Simulation summary

SevenNet-l3i5 (machine-learned potential) run on TiNbZrN3 (space group No. 164) finished: mean atomic volume = 10.9 A^3/atom
DFT-r2SCAN run on In (space group P63/mmc), started as P63/mmc finished: total-energy difference E − E_I4/mmm = 6.34 meV/atom
DFT-PBEsol run on Ca2ZnGa3Al4 (space group P-4m2) finished: wavenumber of the lowest-lying optical phonon at the Brillouin zone centre (negative if imaginary) = 43.77 1/cm, phonon resistivity ρph perpendicular to c at T = 300 K = 17.53 μΩ·cm, c-axis electron-phonon resistivity at 300 K = 113.8 μΩ·cm, λ = 0.402, conduction-electron mean free path at 300 K = 9.283 nm
r2SCAN+rVV10 run on ordered PbSi0.5Ge1.5 (space group No. 156) finished: density of states N(E) averaged over approximately EF ± 0.2 eV = 0.119 states/eV per atom